formula, symmetry, functional, remark, result, expt.
AlInSb2, No. 156, PBE0@PBE, -, computed smallest direct gap 1.422 eV, -
Co3Dy4Ge12, No. 25, DFT (PBE), -, volume 18.8 Å³ per atom, -
Hg7Pd, No. 25, DFT (PBEsol), doubtful, mean distance to the nearest neighbour 2.874 Å; lattice constant b 4.642 Å, -
A15 GeV3, -, rVV10, -, density of states within about 0.2 eV of the Fermi level 1.580 states/eV per atom, -
zirconia, No. 60, r2SCAN meta-GGA, -, lowest optical phonon at the zone centre (negative if imaginary) 124.1 cm⁻¹, -
CGe2PbSi2, No. 8, DFT (PBE), doubtful, density of states within about 0.2 eV of the Fermi level 0.342 states/eV per atom, -
ZnN4H8Br2, C2/m, r2SCAN meta-GGA, -, lattice constant a 9.307 Å; lattice constant b 8.255 Å; lattice constant c 4.180 Å; density 3.104 g/cm³; mean distance to the nearest neighbour 1.300 Å; β of the conventional cell 105.5 °, -
tantalum pentoxide, No. 59, HSE06@PBE, -, computed band gap 4.09 eV, Ta2O5 (phase not stated): band gap 3.9 eV